DFT results

CuAu-ordered Al0.5Ga0.5As in P-4m2 by DFT-PBEsol (remark: doubtful) => CBM effective mass 0.08 mₑ
tetragonal ScInAlN3 in I4mm by DFT-PBEsol (remark: doubtful) => CBM effective mass 0.29 mₑ
cubic LaGaO3 by PBEsol+D3 => CBM effective mass 0.56 mₑ
hexagonal WS2 in P63/mmc by optB88-vdW => CBM effective mass 0.57 mₑ
MgGeAsP in P-4, 2 + 2 superlattice by DFT-PBEsol => CBM effective mass 0.52 mₑ
monoclinic CdHg2Zn3Se3S3 in Cm, superlattice period 1 + 1 by mBJ => CBM effective mass 0.17 mₑ
tetragonal ordered ZnTe0.5S0.5 in P-4m2 by DFT-PBE => CBM effective mass 0.11 mₑ
B4 MgSe by DFT (LDA) => CBM effective mass 0.18 mₑ
rhombohedral CaPbCl4 in R-3m, superlattice period 1 + 1 by DFT-PBEsol => CBM effective mass 0.72 mₑ
tetragonal CsAlF4 in I-4m2 by DFT-PBEsol => CBM effective mass 0.53 mₑ
trigonal ZnPbHg2S2Te2 in P3m1, superlattice period 1 + 1 by PBE+D3 (remark: doubtful: the gap is so narrow that the bands may be inverted) => CBM effective mass 0.07 mₑ
tetragonal CsSnBr2Cl in P4/mmm by MS2 => CBM effective mass 0.12 mₑ